Computed values

1. SnPtS$_3$Se [Ima2], neutral S on the Pt site (S$_{\mathrm{Pt}}$), 24-atom simulation cell: r²SCAN computed width of the largest electronic gap close to E$_F$ 0.720 eV, computed energy gap between occupied and unoccupied states 0.720 eV